NiZrGeAs(100) surface [P4/nmm, #129], 3.7 Å film
functional: PBEsol+DMFT
long-time d-shell moment in the paramagnet (maximum over sites): 0.040 Bohr magnetons
largest unscreened (instantaneous) d-shell local moment: 1.011 Bohr magnetons
m*/m_band: 1.082

MnNiSn(110) surface [F-43m, #216], 4.1 Å film
functional: PBEsol+DMFT
long-time d-shell moment in the paramagnet (maximum over sites): 3.869 Bohr magnetons
largest unscreened (instantaneous) d-shell local moment: 3.955 Bohr magnetons

MgCu2TiS4 [I-4]
functional: PBEsol+DMFT
long-time d-shell moment in the paramagnet (maximum over sites): 0.000 Bohr magnetons
largest unscreened (instantaneous) d-shell local moment: 1.475 Bohr magnetons

YPtNi [P31m, #157], Fe on the Ni site (Fe_Ni) (next to 6 Pt and 3 Y), 1 in 9
functional: PBEsol+DMFT
long-time d-shell moment in the paramagnet (maximum over sites): 2.300 Bohr magnetons
largest unscreened (instantaneous) d-shell local moment: 2.570 Bohr magnetons

Ni2GaP, (010) thin film, about 8 Å thick (on the ordered crystal's own axes)
functional: PBEsol+DMFT
long-time d-shell moment in the paramagnet (maximum over sites): 0.056 Bohr magnetons
largest unscreened (instantaneous) d-shell local moment: 1.001 Bohr magnetons
m*/m_band: 1.155

FeAl [Pm-3m, #221], Ir on the Fe site (Ir_Fe), 1 in 16
functional: PBEsol+DMFT
long-time d-shell moment in the paramagnet (maximum over sites): 0.746 Bohr magnetons
largest unscreened (instantaneous) d-shell local moment: 1.808 Bohr magnetons

FeTa2O6 [C2/m]
functional: PBEsol+DMFT
long-time d-shell moment in the paramagnet (maximum over sites): 3.874 Bohr magnetons
largest unscreened (instantaneous) d-shell local moment: 3.893 Bohr magnetons

MnZn2N3 [Cmc2_1, #36]
functional: PBEsol+DMFT
remark: not the ground state
long-time d-shell moment in the paramagnet (maximum over sites): 1.742 Bohr magnetons
largest unscreened (instantaneous) d-shell local moment: 2.346 Bohr magnetons

ZrMo2O8 [P-3m1, #164], Cu on the Mo site (Cu_Mo), 25% Cu
functional: PBEsol+DMFT
long-time d-shell moment in the paramagnet (maximum over sites): 0.036 Bohr magnetons
largest unscreened (instantaneous) d-shell local moment: 0.662 Bohr magnetons

Zr3NiCu2Al3 [P31m]
functional: PBEsol+DMFT
long-time d-shell moment in the paramagnet (maximum over sites): 0.000 Bohr magnetons
largest unscreened (instantaneous) d-shell local moment: 1.000 Bohr magnetons

BaMn2PAs [I4mm]
functional: PBEsol+DMFT
long-time d-shell moment in the paramagnet (maximum over sites): 2.462 Bohr magnetons
largest unscreened (instantaneous) d-shell local moment: 2.955 Bohr magnetons

Co3AsO8 [R-3m]
functional: PBEsol+DMFT
long-time d-shell moment in the paramagnet (maximum over sites): 0.647 Bohr magnetons
largest unscreened (instantaneous) d-shell local moment: 1.424 Bohr magnetons

ZrNbCN [P3m1]
functional: PBEsol+DMFT
long-time d-shell moment in the paramagnet (maximum over sites): 0.086 Bohr magnetons
largest unscreened (instantaneous) d-shell local moment: 1.620 Bohr magnetons

Mn2FeGa [Fm-3m], (110) surface, 6.1 Å film
functional: PBEsol+DMFT
long-time d-shell moment in the paramagnet (maximum over sites): 3.394 Bohr magnetons
largest unscreened (instantaneous) d-shell local moment: 3.573 Bohr magnetons

MoSTe [P-6m2, #187], Sb on the Te site (Sb_Te), 1 in 8
functional: PBEsol+DMFT
long-time d-shell moment in the paramagnet (maximum over sites): 0.139 Bohr magnetons
largest unscreened (instantaneous) d-shell local moment: 1.774 Bohr magnetons

Ti3SiO [Cmcm, #63], F on the O site (F_O), 1 in 6
functional: PBEsol+DMFT
long-time d-shell moment in the paramagnet (maximum over sites): 0.142 Bohr magnetons
largest unscreened (instantaneous) d-shell local moment: 1.629 Bohr magnetons

V2NbMoTe8 [Pmm2, #25], Hf on the vanadium site (Hf_V) (site 1 of 2), 1 in 4
functional: PBEsol+DMFT
long-time d-shell moment in the paramagnet (maximum over sites): 1.067 Bohr magnetons
largest unscreened (instantaneous) d-shell local moment: 2.107 Bohr magnetons

TaRh3(0001) surface [P6_3/mmc, #194], 11.0 Å film
functional: PBEsol+DMFT
long-time d-shell moment in the paramagnet (maximum over sites): 0.169 Bohr magnetons
largest unscreened (instantaneous) d-shell local moment: 1.272 Bohr magnetons
m*/m_band: 1.177

FePtCu [Imm2]
functional: PBEsol+DMFT
long-time d-shell moment in the paramagnet (maximum over sites): 2.651 Bohr magnetons
largest unscreened (instantaneous) d-shell local moment: 2.839 Bohr magnetons

VMnFeAl [F-43m, #216], Ge on the Al site (Ge_Al), 1 in 8
functional: PBEsol+DMFT
long-time d-shell moment in the paramagnet (maximum over sites): 0.574 Bohr magnetons
largest unscreened (instantaneous) d-shell local moment: 1.960 Bohr magnetons

thortveitite-type Mn2P2O7, Bi on the Mn site (Bi_Mn), 1 in 8
functional: PBEsol+DMFT
remark: not the ground state
long-time d-shell moment in the paramagnet (maximum over sites): 4.887 Bohr magnetons
largest unscreened (instantaneous) d-shell local moment: 4.898 Bohr magnetons

γ′-Ni3Al [Pm-3m, #221]
functional: PBEsol+DMFT
long-time d-shell moment in the paramagnet (maximum over sites): 0.154 Bohr magnetons
largest unscreened (instantaneous) d-shell local moment: 0.999 Bohr magnetons

La2Co3NiSi4 [C222, #21]
functional: PBEsol+DMFT
long-time d-shell moment in the paramagnet (maximum over sites): 0.476 Bohr magnetons
largest unscreened (instantaneous) d-shell local moment: 1.449 Bohr magnetons

LaMn2BSi2 [P4/mmm], C substituting for B, 1 in 4
functional: PBEsol+DMFT
long-time d-shell moment in the paramagnet (maximum over sites): 0.860 Bohr magnetons
largest unscreened (instantaneous) d-shell local moment: 2.056 Bohr magnetons